Computed values

[r²SCAN] Si substituting for Mo at the Σ3 (111)[1-10] symmetric tilt grain boundary in bcc Mo, one Si atom per 0.17 nm² of boundary, pulled along its normal at 0 K with the lateral lattice held, 30-site bicrystal 4.5 Å across at its narrowest with boundaries 14 Å apart, strain counted from the clean bicrystal's length: distance between the Mo-Mo neighbours that the load stretches most (at the highest stress) = 3.71 Å, radius of the largest void, to the nearest nucleus (at the highest stress) = 2.3 Å, largest lateral slip between neighbouring atoms (at the highest stress) = 0.4 Å